Simulation summary

| crystal | system | method | remark | result |
|---|---|---|---|---|
| Bi on Ru's site in amorphous Ru50Ta50 | mean over sites | r2SCAN meta-GGA | not checked against measurements; a learned potential made the glass; only 1 site gave a value; sites were chosen for an easy hop of the host's atom | barrier to hop into a neighbouring Ru vacancy 0.53 eV |
| Sb on Ru's site in amorphous Ru46W28N26 | mean over sites | r2SCAN meta-GGA | not checked against measurements; a learned potential made the glass; some hops end in hardly any well; only 1 site gave a value; sites were chosen for an easy hop of the host's atom | barrier to hop into a neighbouring Ru vacancy 0.16 eV; activation energy of the vacancy hop relative to Ru's own (barrier difference less binding) -1.49 eV |